Relaxed structures from a DFT study of Ga on Si's site at the perfect 60° dislocation in Si (Fd-3m)

They can include metastable forms and reference structures, such as a clean host or a free molecule. Learned potentials proposed many of the starting structures, and made any amorphous part.

The defect in the dipole's cell (GaSi575, charge -1), relaxed in r2SCAN:
576
Lattice="18.2425 -18.9558 -1.0481 21.6862 18.9558 0.6063 0 0 15.3992" pbc="T T T"
Si 23.824 -0.403 -0.183
Si 25.964 0.441 -0.192
Si 17.627 -2.762 -0.062
Si 19.821 -16.202 0.008
Si 22.106 -15.404 0.021
Si 20.053 -6.721 0.05
Si 22.264 -5.923 0.048
Si 15.478 -3.598 0.006
Si 22.112 -3.556 -0.035
Si 24.321 -2.74 -0.017
Si 15.484 -15.43 0.065
Si 15.638 -13.08 0.133
Si 22.272 -13.037 0.07
Si 24.545 -12.274 0.111
Si 17.843 -12.249 0.087
Si 17.892 -9.89 0.105
Si 24.593 -9.881 0.108
Si 20.102 -9.084 0.081
Si 13.5 -6.834 0.144
Si 26.86 -6.658 0.121
Si 15.642 -5.951 0.086
Ga 29.11 -3.281 0.135
Si 11.299 -3.18 0.142
Si 13.54 -9.152 0.174
Si 26.844 -9.077 0.167
Si 29.103 -5.771 0.185
Si 11.34 -9.883 0.341
Si 10.893 -0.932 0.33
Si 31.561 -2.615 0.36
Si 32.258 -0.327 0.446
Si 9.128 -6.144 0.481
Si 38.795 -0.425 0.51
Si 34.515 0.407 0.515
Si 6.913 -6.785 0.603
Si 9.144 -3.858 0.586
Si 34.954 2.737 0.727
Si 4.992 -2.747 0.755
Si 30.791 3.838 0.895
Si 33.023 6.767 0.878
Si 5.436 -0.411 0.967
Si 7.71 0.31 1.037
Si 1.145 0.411 0.972
Si 30.808 6.124 1
Si 8.401 2.619 1.132
Si 28.596 9.865 1.14
Si 29.039 0.902 1.151
Si 28.639 3.152 1.338
Si 10.843 3.29 1.341
Si 10.842 5.744 1.296
Si 26.437 6.816 1.336
Si 13.086 9.059 1.314
Si 26.397 9.134 1.308
Si 24.302 13.068 1.348
Si 17.676 5.912 1.433
Si 24.294 5.937 1.395
Si 13.095 6.634 1.359
Si 19.887 6.71 1.431
Si 19.835 9.074 1.401
Si 15.341 9.864 1.374
Si 22.046 9.879 1.376
Si 22.095 12.238 1.395
Si 15.387 12.26 1.371
Si 17.662 13.022 1.412
Si 24.459 15.419 1.417
Si 15.623 2.724 1.495
Si 22.309 2.747 1.542
Si 17.831 3.546 1.514
Si 24.457 3.585 1.474
Si 17.834 15.391 1.461
Si 20.119 16.187 1.474
Si 13.976 -0.459 1.674
Si 20.54 -0.413 1.727
Si 16.115 0.387 1.662
Si 22.716 0.405 1.733
Si 27.172 -0.296 1.771
Si 18.757 -15.4 1.945
Si 18.757 -3.568 1.879
Si 14.376 -2.809 1.925
Si 20.94 -2.761 1.867
Si 16.521 -16.238 1.969
Si 18.929 -13.039 2.001
Si 21.168 -12.237 1.996
Si 21.222 -9.869 2.005
Si 16.795 -9.098 2.036
Si 23.459 -9.078 2.021
Si 16.739 -6.745 2.011
Si 23.428 -6.696 1.984
Si 18.923 -5.929 1.966
Si 25.662 -5.876 2.015
Si 12.364 -3.909 2.046
Si 25.546 -3.486 1.955
Si 27.768 -2.596 2.012
Si 14.575 -12.263 2.067
Si 14.612 -9.927 2.095
Si 27.976 -9.922 2.109
Si 30.225 -6.633 2.124
Si 12.435 -6.191 2.122
Si 32.514 -5.874 2.242
Si 10.236 -9.165 2.304
Si 32.659 -3.483 2.274
Si 31.173 0.707 2.256
Si 10.23 -6.865 2.366
Si 34.998 -2.764 2.356
Si 35.505 -0.431 2.436
Si 8.126 -2.952 2.546
Si 37.772 0.38 2.456
Si 5.865 -5.964 2.551
Si 5.939 -3.637 2.647
Si 33.953 3.612 2.669
Si 10.847 -0.899 2.775
Si 31.75 2.931 2.76
Si 34.055 5.942 2.774
Si 2.19 -0.398 2.897
Si 4.479 0.405 2.936
Si 8.569 -0.67 2.958
Si 4.953 2.742 2.994
Si 29.715 6.826 2.976
Si 29.697 9.128 3.036
Si 7.3 3.465 3.059
Si 7.42 5.856 3.092
Si 27.549 6.046 3.242
Si 9.709 6.599 3.197
Si 11.968 9.897 3.228
Si 25.308 9.936 3.226
Si 12.15 2.624 3.322
Si 14.286 5.875 3.306
Si 16.52 6.693 3.345
Si 23.189 6.729 3.319
Si 16.48 9.073 3.308
Si 23.135 9.084 3.295
Si 18.719 9.861 3.326
Si 18.772 12.23 3.334
Si 25.344 12.262 3.259
Si 21.013 13.03 3.331
Si 25.55 2.805 3.423
Si 14.397 3.493 3.384
Si 21.175 3.559 3.447
Si 27.643 3.72 3.368
Si 21.005 5.917 3.363
Si 21.192 15.391 3.389
Si 23.435 16.22 3.371
Si 12.69 0.305 3.502
Si 18.992 2.748 3.462
Si 17.222 -0.425 3.63
Si 19.385 0.4 3.622
Si 23.924 -0.39 3.683
Si 26.085 0.502 3.685
Si 22.101 -3.552 3.819
Si 17.634 -2.768 3.794
Si 24.312 -2.741 3.837
Si 19.822 -16.197 3.859
Si 15.464 -15.433 3.901
Si 22.104 -15.394 3.87
Si 22.273 -13.028 3.919
Si 17.839 -12.252 3.935
Si 20.101 -9.085 3.929
Si 20.052 -6.719 3.896
Si 15.64 -5.958 3.941
Si 22.265 -5.92 3.894
Si 15.488 -3.603 3.851
Si 11.221 -3 3.855
Si 15.629 -13.079 3.972
Si 24.546 -12.265 3.958
Si 17.889 -9.891 3.954
Si 24.595 -9.872 3.955
Si 26.851 -9.071 4.013
Si 13.513 -6.874 4.049
Si 26.842 -6.645 3.965
Si 29.092 -5.755 4.02
Si 29.062 -3.3 3.977
Si 13.543 -9.185 4.053
Si 11.337 -9.907 4.197
Si 31.502 -2.644 4.178
Si 32.056 -0.307 4.202
Si 9.137 -6.098 4.318
Si 34.401 0.407 4.322
Si 6.923 -6.758 4.444
Si 9.137 -3.8 4.41
Si 38.808 -0.43 4.367
Si 5.017 -2.748 4.621
Si 34.921 2.732 4.56
Si 33.013 6.74 4.736
Si 1.135 0.418 4.818
Si 30.8 3.781 4.768
Si 5.537 -0.423 4.858
Si 30.799 6.08 4.862
Si 7.881 0.289 4.975
Si 8.434 2.625 4.993
Si 28.599 9.89 4.984
Si 26.424 6.857 5.132
Si 26.393 9.168 5.128
Si 10.858 3.297 5.2
Si 10.848 5.747 5.15
Si 24.292 5.948 5.242
Si 13.1 6.632 5.214
Si 13.09 9.054 5.168
Si 15.344 9.862 5.226
Si 22.047 9.879 5.227
Si 22.097 12.24 5.247
Si 15.389 12.256 5.219
Si 24.308 13.064 5.21
Si 15.612 2.724 5.342
Si 28.714 2.982 5.323
Si 24.443 3.596 5.333
Si 17.672 5.908 5.284
Si 19.885 6.708 5.284
Si 19.834 9.073 5.252
Si 17.665 13.017 5.264
Si 17.845 15.383 5.316
Si 24.475 15.419 5.281
Si 20.124 16.184 5.327
Si 22.299 2.754 5.386
Si 17.826 3.541 5.365
Si 13.843 -0.504 5.497
Si 16.009 0.375 5.497
Si 22.712 0.411 5.549
Si 20.549 -0.413 5.558
Si 18.756 -3.572 5.735
Si 20.936 -2.761 5.721
Si 27.242 -0.321 5.676
Si 16.504 -16.234 5.811
Si 18.748 -15.403 5.794
Si 21.165 -12.24 5.847
Si 23.418 -6.702 5.835
Si 18.93 -5.931 5.817
Si 12.291 -3.74 5.809
Si 25.54 -3.504 5.793
Si 14.377 -2.813 5.763
Si 18.924 -13.042 5.851
Si 14.592 -12.278 5.922
Si 21.218 -9.871 5.856
Si 16.8 -9.097 5.887
Si 23.457 -9.083 5.872
Si 16.747 -6.742 5.862
Si 12.387 -6.065 5.938
Si 25.653 -5.888 5.872
Si 27.792 -2.641 5.862
Si 14.628 -9.952 5.955
Si 27.975 -9.913 5.959
Si 30.225 -6.607 5.978
Si 10.239 -9.147 6.145
Si 32.516 -5.867 6.087
Si 32.634 -3.475 6.117
Si 10.221 -6.844 6.205
Si 34.985 -2.757 6.187
Si 35.459 -0.419 6.246
Si 31.367 0.652 6.22
Si 37.748 0.384 6.285
Si 5.883 -5.959 6.407
Si 8.188 -2.952 6.42
Si 29.088 0.881 6.405
Si 5.985 -3.628 6.511
Si 33.996 3.62 6.533
Si 31.809 2.934 6.634
Si 34.071 5.946 6.63
Si 2.171 -0.393 6.729
Si 4.44 0.417 6.747
Si 4.953 2.749 6.835
Si 29.706 6.847 6.815
Si 8.771 -0.727 6.915
Si 7.3 3.481 6.9
Si 7.42 5.868 6.937
Si 29.7 9.147 6.876
Si 9.709 6.608 7.045
Si 27.571 3.89 7.134
Si 27.5 6.173 7.059
Si 23.14 9.088 7.146
Si 11.964 9.911 7.069
Si 25.326 9.911 7.086
Si 25.363 12.248 7.115
Si 12.153 2.592 7.181
Si 14.394 3.481 7.239
Si 14.284 5.866 7.16
Si 21.013 5.916 7.214
Si 16.517 6.687 7.196
Si 23.196 6.736 7.17
Si 16.478 9.068 7.159
Si 18.717 9.858 7.177
Si 18.769 12.226 7.186
Si 21.009 13.026 7.181
Si 21.187 15.386 7.24
Si 23.422 16.225 7.215
Si 18.994 2.748 7.311
Si 25.557 2.795 7.254
Si 21.178 3.556 7.3
Si 17.219 -0.42 7.445
Si 12.753 0.278 7.425
Si 23.82 -0.401 7.516
Si 19.394 0.4 7.453
Si 25.96 0.443 7.505
Si 17.621 -2.763 7.638
Si 19.821 -16.201 7.708
Si 22.108 -15.402 7.721
Si 20.049 -6.722 7.749
Si 22.261 -5.924 7.747
Si 15.474 -3.599 7.706
Si 22.104 -3.558 7.664
Si 24.313 -2.739 7.683
Si 15.478 -15.435 7.765
Si 15.635 -13.083 7.833
Si 22.274 -13.033 7.77
Si 17.841 -12.251 7.787
Si 24.548 -12.268 7.81
Si 17.89 -9.892 7.805
Si 24.595 -9.873 7.807
Si 20.101 -9.085 7.78
Si 13.499 -6.835 7.844
Si 26.843 -6.644 7.821
Si 15.64 -5.952 7.786
Si 29.089 -3.3 7.838
Si 11.299 -3.18 7.842
Si 13.539 -9.153 7.873
Si 26.852 -9.071 7.866
Si 29.097 -5.754 7.885
Si 11.339 -9.884 8.041
Si 10.894 -0.932 8.03
Si 31.536 -2.636 8.05
Si 32.224 -0.325 8.144
Si 9.128 -6.144 8.181
Si 38.794 -0.425 8.21
Si 34.5 0.395 8.215
Si 6.913 -6.785 8.303
Si 9.144 -3.858 8.286
Si 34.945 2.73 8.427
Si 4.994 -2.747 8.454
Si 30.791 3.839 8.595
Si 33.022 6.767 8.578
Si 5.437 -0.411 8.667
Si 7.712 0.31 8.737
Si 1.145 0.412 8.672
Si 30.807 6.125 8.7
Si 8.402 2.62 8.832
Si 28.596 9.866 8.84
Si 29.041 0.914 8.851
Si 28.636 3.162 9.039
Si 10.844 3.29 9.041
Si 10.842 5.745 8.995
Si 26.436 6.817 9.037
Si 13.085 9.063 9.014
Si 26.397 9.136 9.008
Si 24.303 13.068 9.048
Si 17.676 5.912 9.133
Si 24.293 5.94 9.094
Si 13.095 6.636 9.059
Si 19.887 6.71 9.131
Si 19.835 9.073 9.101
Si 15.342 9.864 9.074
Si 22.047 9.879 9.077
Si 22.096 12.238 9.095
Si 15.386 12.26 9.071
Si 17.662 13.021 9.112
Si 24.462 15.419 9.117
Si 15.624 2.721 9.195
Si 22.307 2.748 9.24
Si 17.83 3.546 9.215
Si 24.455 3.588 9.171
Si 17.829 15.391 9.161
Si 20.117 16.187 9.174
Si 13.976 -0.459 9.374
Si 20.536 -0.413 9.424
Si 16.114 0.385 9.362
Si 22.713 0.406 9.432
Si 27.178 -0.293 9.455
Si 18.755 -15.4 9.644
Si 18.752 -3.569 9.577
Si 25.542 -3.493 9.642
Si 14.375 -2.81 9.626
Si 20.934 -2.761 9.565
Si 16.519 -16.239 9.668
Si 18.929 -13.039 9.701
Si 21.168 -12.237 9.696
Si 21.221 -9.869 9.705
Si 16.795 -9.099 9.735
Si 23.459 -9.078 9.722
Si 16.738 -6.746 9.711
Si 23.422 -6.697 9.685
Si 18.922 -5.929 9.666
Si 25.656 -5.88 9.724
Si 12.363 -3.909 9.746
Si 27.788 -2.608 9.696
Si 14.574 -12.264 9.766
Si 14.611 -9.927 9.794
Si 27.975 -9.918 9.811
Si 30.224 -6.614 9.841
Si 12.435 -6.191 9.822
Si 32.517 -5.877 9.946
Si 10.236 -9.165 10.005
Si 32.633 -3.49 9.989
Si 34.985 -2.763 10.048
Si 31.165 0.708 9.968
Si 10.23 -6.865 10.066
Si 35.497 -0.431 10.137
Si 8.127 -2.952 10.246
Si 37.768 0.38 10.154
Si 5.865 -5.964 10.251
Si 5.94 -3.637 10.347
Si 33.952 3.611 10.37
Si 10.847 -0.9 10.475
Si 31.748 2.934 10.461
Si 34.054 5.941 10.474
Si 2.192 -0.398 10.596
Si 4.479 0.406 10.635
Si 8.569 -0.67 10.658
Si 4.954 2.743 10.693
Si 29.714 6.826 10.676
Si 29.696 9.129 10.736
Si 7.3 3.466 10.759
Si 7.421 5.857 10.792
Si 27.548 6.046 10.943
Si 9.71 6.601 10.897
Si 11.963 9.906 10.922
Si 25.308 9.935 10.927
Si 12.151 2.623 11.021
Si 14.288 5.873 11.003
Si 16.521 6.692 11.044
Si 23.19 6.728 11.019
Si 16.48 9.073 11.009
Si 23.135 9.083 10.995
Si 18.72 9.86 11.025
Si 18.772 12.229 11.034
Si 25.345 12.261 10.959
Si 21.013 13.03 11.03
Si 25.551 2.803 11.112
Si 14.398 3.491 11.082
Si 21.175 3.558 11.147
Si 27.643 3.721 11.073
Si 21.006 5.916 11.063
Si 21.195 15.39 11.086
Si 23.437 16.22 11.069
Si 12.691 0.304 11.202
Si 18.993 2.747 11.161
Si 17.223 -0.425 11.329
Si 19.385 0.4 11.322
Si 23.922 -0.389 11.378
Si 26.085 0.501 11.38
Si 22.102 -3.552 11.508
Si 17.635 -2.769 11.495
Si 24.312 -2.74 11.534
Si 19.822 -16.197 11.558
Si 15.463 -15.434 11.601
Si 22.104 -15.394 11.569
Si 22.272 -13.028 11.619
Si 17.839 -12.253 11.634
Si 20.101 -9.085 11.629
Si 20.052 -6.719 11.596
Si 15.641 -5.958 11.641
Si 22.264 -5.92 11.597
Si 15.488 -3.603 11.551
Si 11.221 -3 11.556
Si 15.629 -13.079 11.671
Si 24.546 -12.265 11.658
Si 17.889 -9.892 11.653
Si 24.595 -9.872 11.656
Si 26.85 -9.072 11.717
Si 13.513 -6.874 11.748
Si 26.84 -6.646 11.673
Si 29.09 -5.755 11.741
Si 29.056 -3.299 11.681
Si 13.543 -9.185 11.753
Si 11.337 -9.908 11.896
Si 31.497 -2.644 11.901
Si 32.054 -0.308 11.912
Si 9.137 -6.098 12.018
Si 34.4 0.406 12.027
Si 6.923 -6.758 12.145
Si 9.137 -3.8 12.111
Si 38.808 -0.431 12.064
Si 5.017 -2.748 12.32
Si 34.92 2.731 12.261
Si 33.012 6.74 12.436
Si 1.135 0.418 12.515
Si 30.798 3.78 12.471
Si 5.537 -0.423 12.557
Si 30.798 6.079 12.562
Si 7.88 0.289 12.674
Si 8.434 2.625 12.692
Si 28.599 9.889 12.684
Si 10.848 5.747 12.849
Si 26.424 6.856 12.833
Si 26.393 9.167 12.828
Si 10.858 3.297 12.899
Si 24.295 5.943 12.94
Si 13.101 6.631 12.907
Si 13.09 9.052 12.862
Si 15.343 9.863 12.925
Si 22.047 9.878 12.927
Si 22.097 12.239 12.946
Si 15.388 12.257 12.929
Si 24.308 13.064 12.909
Si 15.613 2.723 13.042
Si 28.715 2.972 13.025
Si 24.448 3.588 13.03
Si 17.673 5.908 12.984
Si 19.886 6.707 12.984
Si 19.835 9.072 12.952
Si 17.665 13.016 12.961
Si 17.845 15.382 13.008
Si 24.475 15.418 12.98
Si 20.124 16.184 13.019
Si 22.301 2.753 13.085
Si 17.827 3.54 13.065
Si 13.845 -0.504 13.196
Si 16.011 0.375 13.197
Si 22.715 0.41 13.25
Si 20.552 -0.414 13.256
Si 18.762 -3.571 13.433
Si 20.944 -2.762 13.418
Si 27.23 -0.321 13.36
Si 16.506 -16.234 13.51
Si 18.749 -15.403 13.493
Si 21.165 -12.241 13.547
Si 23.424 -6.701 13.536
Si 18.931 -5.93 13.518
Si 12.293 -3.74 13.509
Si 25.54 -3.495 13.478
Si 14.379 -2.813 13.463
Si 27.766 -2.62 13.548
Si 18.925 -13.042 13.55
Si 14.592 -12.277 13.622
Si 21.218 -9.872 13.555
Si 16.801 -9.096 13.586
Si 23.456 -9.083 13.573
Si 16.748 -6.742 13.561
Si 12.387 -6.066 13.638
Si 25.657 -5.883 13.58
Si 14.629 -9.951 13.654
Si 27.976 -9.917 13.661
Si 30.225 -6.628 13.693
Si 10.239 -9.148 13.845
Si 32.512 -5.862 13.792
Si 32.653 -3.466 13.837
Si 10.221 -6.845 13.905
Si 34.995 -2.759 13.88
Si 35.466 -0.42 13.946
Si 31.368 0.648 13.933
Si 37.752 0.384 13.983
Si 5.882 -5.959 14.107
Si 8.187 -2.952 14.12
Si 29.085 0.867 14.104
Si 5.983 -3.629 14.211
Si 33.996 3.62 14.235
Si 31.809 2.931 14.334
Si 34.072 5.946 14.329
Si 2.17 -0.394 14.427
Si 4.439 0.417 14.445
Si 4.952 2.747 14.534
Si 29.706 6.845 14.515
Si 8.77 -0.727 14.615
Si 7.299 3.479 14.599
Si 7.419 5.866 14.637
Si 29.7 9.146 14.576
Si 9.709 6.606 14.744
Si 27.573 3.886 14.834
Si 27.501 6.169 14.759
Si 23.141 9.085 14.845
Si 11.969 9.901 14.761
Si 25.325 9.911 14.786
Si 25.362 12.248 14.814
Si 12.153 2.592 14.88
Si 14.394 3.482 14.937
Si 14.283 5.867 14.857
Si 21.014 5.915 14.914
Si 16.517 6.688 14.895
Si 23.198 6.732 14.869
Si 16.478 9.068 14.859
Si 18.716 9.858 14.875
Si 18.769 12.227 14.886
Si 21.008 13.027 14.88
Si 21.184 15.387 14.936
Si 23.42 16.224 14.913
Si 18.996 2.747 15.011
Si 25.558 2.789 14.956
Si 21.18 3.555 15
Si 17.222 -0.42 15.145
Si 12.754 0.278 15.125
Si 19.398 0.399 15.152
